Calculated properties

DFT-PBEsol predicts that O-site Si in bixbyite In2O3 (charge +4, Si relaxed off the site, like an interstitial beside a vacancy) has an on-site IFC of Si (softest axis) of 37.0 eV/Å², an on-site force constant of Si along the intermediate principal axis of 43.4 eV/Å² and an on-site spring constant k_max of silicon in the direction of greatest stiffness of 44.1 eV/Å².

HISS gives La-site Bi in A-type La2O3 (net spin 0 μB at charge +2 and 1 μB at charge +1) (remark: one charge is never the lowest (negative U); such values missed their lab check) a vertical optical emission energy, conduction band to defect, charge +2 before capture of 1.68 eV and a vertical optical ionization energy, electron to the conduction band, initial charge state +1 of 5.71 eV.

PBE0-D3(BJ)//ωB97X-D3(BJ) gives the gas-phase dissociative electron attachment e⁻ + Se(NH2)(NEt2) → Se(NEt2) + NH2⁻ (remark: not checked against measurements) a 0 K thermochemical limit for the reaction of 1.58 eV.

harmonic transition-state theory on rev-vdW-DF2 gives the reaction Rh(acac)(cod)* → Rh(acac)* + cod* on Rh(111) precovered with 0.6 acac per nm² (1.57 nm² cell, acac: acetylacetonate, cod: 1,5-cyclooctadiene) (remark: this method missed its lab check on clean surfaces' barriers; DFT didn't follow the whole path; may be too fast, as any rise to the separated fragments isn't counted) a log10 k_fwd (s⁻¹) at 200 °C of -4.4, a log10 k_fwd (s⁻¹) at 300 °C of -1.0, a log10 k_fwd (s⁻¹) at 400 °C of 1.4 and a common logarithm of the reaction probability per surface collision from the gas phase at 300 °C, layer blocking not included of 0.0.

DFT-HSE06 predicts that interstitial hydrogen near the interface between Al2O3 and Si(001) (0.0 Å into the amorphous Al2O3 from interface 2, the lower (001) face of Si against Al2O3, bonded to 1 Si at charge +1, bonded to 1 Si at charge -1) (remark: one site in one model; this method missed its lab check; includes rebonding) has a ΔQ = (Σ mi ΔR_i²)^½ between charge states +1 and -1 of 11.0 amu^½ Å.

r²SCAN+rVV10 gives an N atom (in C7H14HfN3; bonded to 2 C and Hf; accepting an H bond from O) of the adsorbed product of the step O-Hf(C5H5)(NMe2)2* + N2H4 → O-Hf(C5H5)(NMe2)(NHNH2)* + HNMe2 (earlier: HfCp(NMe2)3 binds at O-H and loses NMe2 as HNMe2) on (101)-oriented α-cristobalite SiO2 with a single-silanol surface concentration of 4.9 × 10¹⁴ cm⁻² (coverage 0.61 per nm²) (remark: the product may have lower forms) a bond length d(N-C) of 1.46 Å, a bond length d(N-Hf) of 2.09 Å, a H···A hydrogen-bond length (accepted from O) of 1.90 Å and a z − z(top heavy atom of the adsorbate-free surface) of 2.1 Å.

LAK on r²SCAN geometries gives a Zn atom (bonded to 4 O; to 5 O without the defect; 2.83 Å from the defect) at interstitial H (charge +1; as a hydroxyl; nearest metals Ga at 2.4 Å, Zn at 2.4 Å, Zn at 2.6 Å, In at 2.6 Å and In at 2.7 Å) in amorphous phase of In-Ga-Zn-O with 3:2:1 cation stoichiometry (remark: such values missed their lab check; a learned potential made the glass) a nuclear quadrupole coupling constant C_Q of ⁶⁷Zn of 21.5 MHz.

r²SCAN on HSE06 geometries gives the Li-O pair (Li_Ga–O_N) in wurtzite GaN (charge +1, spin 1, about C1 symmetry, nucleus: Ga with 4 N at 1.93 to 1.95 Å, 1.95 Å from the atom with the most spin, the highest in isotropic coupling's size of 3 such) a ⁶⁹Ga quadrupolar coupling constant CQ of 11.1 MHz and a net spin within the atom's Voronoi cell of -0.005 electrons.

DFT-HSE06 predicts that Al on C's site next to B on C's site in C in Fd-3m (charge -1, spin 1/2, about C3v symmetry, nucleus: C with 4 C at 1.52 to 1.54 Å, 3.68 Å from the atom with the most spin, mean of 3 alike) has a carbon-13 contact hyperfine coupling of 13.6 MHz, a dipolar part of the ¹³C hyperfine interaction, (A∥ − A_iso)/2 of 1.79 MHz, a net spin within the atom's Voronoi cell of 0.013 electrons, a local s-channel spin population (PAW-sphere projection) of 0.002 electrons and an atomic p spin population ρp (PAW sphere) of 0.007 electrons.

harmonic transition-state theory on rev-vdW-DF2 predicts that H2O2(ads) → 2 OH(ads) on Ir(111) with 9.7 preadsorbed O atoms per nm² (1.03 nm² cell) (remark: this method missed its lab check on clean surfaces' barriers; a structure isn't fully relaxed; the layer rearranges into a higher form than its reference, and a lower one may exist; the search may have missed a lower arrangement of the layer; any barrier to entering the layer is left out) has a common logarithm of the reaction probability per surface collision from the gas phase at 300 °C, layer blocking not included of -2.2.

binary-encounter-Bethe (BEB) theory on G0W0 levels//ωB97X-D3(BJ) predicts that gaseous GeFI3 (name: fluorotriiodogermane) (remark: not checked against measurements) has an electron energy at the peak of the ionisation cross section of 59 eV.

rev-vdW-DF2 on r²SCAN+rVV10 geometries predicts that the reaction Se-Se + HBr → Se-Br + H-Se of one molecule with one Se-Se bond in amorphous GeSe2 network (at one 2.34 Å bond picked for a low transition state and for a low product, with the attacked Se bonded to 1 Se and 1 Ge, and the leaving Se to 1 Se and 1 Ge at an angle of 101° to the bond) (remark: barely checked against measurements; a learned potential made the glass; other bonds change too; probably about 0.2 eV too low, to judge by coupled cluster on molecules; the highest of 2 saddles; counted from a lower form of the glass) has a saddle-point energy (isolated molecule + pristine glass taken as zero) of 0.55 eV.

DFT-r2SCAN gives zinc blende AlN with Zn on 25% of the cation sites and Mo on 8.33% of the cation sites (stress-free, one quasi-random Al32Zn12Mo4N48 cell) (remark: not checked against measurements; an electronic state is unsure; a structure has almost no gap, so the k-mesh may be too coarse) an energy above the wurtzite phase of -25.0 meV per formula unit.

transition-state theory on r²SCAN+rVV10 predicts that an isolated In adatom at the A-type step (square microfacet) of Zn(0001) (remark: this method missed its lab check on barriers; the prefactor is assumed, and may be tenfold off) has a per-path rate constant for interlayer exchange down the step at 25 °C of 1.3e+09 s⁻¹, a per-path rate constant for interlayer exchange down the step at 100 °C of 5.3e+09 s⁻¹, a per-path rate constant for interlayer exchange down the step at 250 °C of 2.5e+10 s⁻¹ and a per-path rate constant for interlayer exchange down the step at 400 °C of 6e+10 s⁻¹.

LAK + Landauer transport gives W substituting for Si at the Σ5 (310)[001] symmetric tilt grain boundary in fluorite CoSi2 (1.12 solute atoms per nm²) (remark: the same calculation in r2SCAN missed its lab check on pure metals' clean boundaries; a lower structure may exist; may not be converged) an additional specific resistance due to the solute of 0.070 fΩ m², an ASR (area-specific resistance) of 2.54 fΩ m², an average electron reflection coefficient of 66.6 % and an area-normalised Landauer conductance, G/A of 0.2624 ×10¹⁵ S/m².

DFT-r2SCAN predicts that β-phase Ga2O3 (C2/m) at a doping level of 3.2×10²¹ cm⁻³ (Mn substituting for 8.33% of the Ga atoms) (periodic array of neutral dopants, site beside 6 O, at the undoped r2SCAN lattice, site symmetry m, no spin-orbit coupling) (remark: not checked against measurements; another form is close in energy, and other methods may prefer it) has an ε̄_d(min) − EV of the Mn d level in the conduction band, minority spin of 4.63 eV, a bottom of the minority-spin Mn d level in the conduction band above the valence band edge of 4.10 eV, a top of the spin-minority Mn d states lying in the conduction band relative to the valence band maximum of 6.00 eV, an occupation of the minority-spin Mn d state in the CB of 0.0 % and a percentage of the minority-spin Mn d level in the conduction band residing on the Mn atom of 81 %.

HSE06 on r²SCAN geometries predicts that an O atom (bonded to 4 In at 2.10 to 2.46 Å) in amorphous In-Ga oxide (In:Ga = 3:1) (defect-free, quenched sample 5) (remark: such values missed their lab check; a learned potential made the glass) has a C_Q(¹⁷O) of -2.27 MHz.

DFT-HSE06 gives Al on the N site in wurtzite AlN in P6_3mc, #186 (net spin 1 μB at charge -1 and 0 μB at charge -2) a ΔQ in the one-dimensional configuration coordinate diagram (-1/-2) of 1.46 amu^½ Å and a maximum atomic displacement between charge states -1 and -2 of 0.13 Å.

HSE06 ΔSCF on r²SCAN geometries gives Sb on Ge's site next to Si on Ge's site in diamond-cubic Ge in Fd-3m (at the measured lattice, charge +1, atom: Si with 3 Ge at 2.40 Å and 1 Sb at 2.58 Å, part of the defect) (remark: such values missed their lab check; one k-point can split like atoms by about 0.3 eV; the frozen core may make Si's shifts 10 to 20% too large) a Si 2p BE shift referenced to the silicon-on-germanium defect with charge 0 of 0.44 eV.

r²SCAN-D4/SMD//B3LYP-D4 predicts that the aqueous cleavage of the Ge-Si bond of GeH2-Si on an edge of a ten-atom cage cut from silicon and capped with H, as on a (100) face, with Si elsewhere (a cluster model of SiGe) by OH⁻ (3 further explicit waters, etchant at 1 mol/L, direct path with no adduct) (remark: this method missed its lab check; no saddle was found, so a constrained structure stands in for it) has a first-step Gibbs energy barrier relative to the infinitely separated reactants (Ge–O bond making, Ge–Si bond breaking and H transfer, 25 °C) of 103.2 kJ mol⁻¹.

DFT-r2SCAN gives a Zn atom (bonded to 4 O at 1.93 to 1.99 Å) in amorphous In-Zn-O with In:Zn = 1:2 (defect-free, quenched sample 6) (remark: such values missed their lab check; a learned potential made the glass) a nuclear quadrupole coupling constant C_Q of ⁶⁷Zn of 16.5 MHz and a η (EFG) of 0.47.

harmonic transition-state theory on rev-vdW-DF2 predicts that the reaction Ru(Me-amd)2(CO)2* → Ru(Me-amd)2(CO)* + CO* on Al-terminated RuAl(100) precovered with 1.9 CH3CH(CH2)CH3 per nm² (1.61 nm² cell, Me-amd: N,N'-dimethylacetamidinate) (remark: this method missed its lab check on clean surfaces' barriers; the saddle has no imaginary mode on a rigid slab; DFT didn't follow the whole path; may be too fast, as any rise to the separated fragments isn't counted) has a log10 k_fwd (s⁻¹) at 200 °C of 6.1, a log10 k_fwd (s⁻¹) at 300 °C of 7.1, a log10 k_fwd (s⁻¹) at 400 °C of 7.7 and a common logarithm of the reaction probability per surface collision from the gas phase at 300 °C, layer blocking not included of 0.0.

r²SCAN+rVV10 predicts that intact Si–Si bond close to the Si4O5N2/Si(001) interface (1.0 Å into the Si from interface 1, total charge 0, reaction: Si-Si + H2S → Si-SH + H-Si) (remark: one path at one site in one model; not checked against measurements) has an activation energy of the forward reaction of 1.60 eV, a reverse barrier of 0.96 eV and an energy difference between final and initial states, E_f − Ei of 0.64 eV.

r²SCAN+rVV10 predicts that rock-salt MgO with 6 Be for Mg in 16 formula units (one quasi-random cell, stress-free, space group P1) (remark: not checked against measurements; the rock-salt cell is probably only metastable; the rock-salt cell is far from its ideal form) has an effective coordination number (ECoN) of Mg of 4.3 and a largest deviation of Mg from its ideal lattice site of 0.98 Å.

B2GP-PLYP-D3(BJ)//ωB97X-D3(BJ) gives the gas-phase electron-impact dissociative ionization MgH(NiPr2) + e⁻ → NiPr2⁺ (rearranged) + MgH + 2e⁻ (remark: not checked against measurements) a 0 K thermochemical limit for the reaction of 7.71 eV.

DFT-r2SCAN gives Pt in Fm-3m, #225 (in tension along [111], other stresses relaxed) (remark: a lower, probably false magnetic state was set aside) an elastic modulus E in the small-strain limit of 145 GPa.

r²SCAN+rVV10 on r²SCAN geometries predicts that an Ru atom dissolved interstitially in amorphous Sc2O3 (mean over cells' lowest sites) (remark: not checked against measurements; a learned potential made the glass) has a transition level ε(4+/3+) measured from the VBM of 1.21 eV, a transition level ε(3+/2+) measured from the VBM of 1.97 eV, a transition level ε(2+/1+) measured from the VBM of 2.24 eV, a transition level ε(1+/0) measured from the VBM of 2.89 eV and a transition level ε(0/1-) measured from the VBM of 3.41 eV.

PBEsol on HSE06 geometries gives Sn-site Co in cassiterite (SnO2) (charge -1, spin 2, about D2h symmetry, nucleus: Sn with 6 O at 2.06 to 2.07 Å, 5.86 Å from the atom with the most spin, mean of 4 alike) (remark: the isotropic part lacks core polarization) a ¹¹⁹Sn isotropic hyperfine parameter of 2.73 MHz and a ¹¹⁹Sn dipolar hyperfine coupling T (A∥ = a_iso + 2T) of -0.18 MHz.

r²SCAN+rVV10 predicts that a shorted capacitor of wurtzite Al0.67Sc0.33N (0001) between Mo(110) electrodes (8 cation planes thick, ordered alloy with zigzag chains of the rarer cation, bcc Mo strained to fit the film, single domain, with Y in place of all the outermost cations at its top interface, polarized away from the top interface, at the interface that the polarization points away from) (remark: not checked against measurements; the film reconstructed here) has a d(outermost film cations–first electrode plane) of 2.88 Å, an out-of-plane buckling of the electrode's atomic layer adjacent to the film of 0.48 Å, a net Bader charge on the half of the electrode adjacent to the interface of 5.94 e/nm², an average atoms-in-molecules (AIM) charge q(N) of the film's outermost nitrogen of -1.60 e and a height of the film's outermost N atom relative to its last cation plane of 1.46 Å.

DFT-HSE06 gives Ga on Si's site next to interstitial O in 4H-SiC in P63mc (in its lowest form at each charge) (remark: not checked against measurements) a transition level ε(1+/0) measured from the VBM of 0.51 eV, a pressure coefficient of the (+1/0) transition level relative to the valence band maximum of 2 meV/GPa and a pressure coefficient of the depth of the (+1/0) charge transition level below the conduction band edge of 0 meV/GPa.

ωB97M-V//ωB97X-D3(BJ) predicts that the product complex of the gas-phase protolysis Sc(N(CH3)2)3 + HCOOH → Sc(N(CH3)2)2(HCOO) + HN(CH3)2 (singlet) (remark: not checked against measurements) has a H − H(separated reactants) at 298 K of -271.6 kJ mol⁻¹.

ωB97M-V//ωB97X-D3(BJ) predicts that the homogeneous gas-phase protolytic reaction between Ti(OH)3F and H2O producing Ti(OH)4 and HF (remark: this method missed its lab check on activation energies; the saddle lies below the separated products) has a 298 K activation enthalpy for the singlet channel measured from the separated-reactant asymptote of 30.8 kJ mol⁻¹.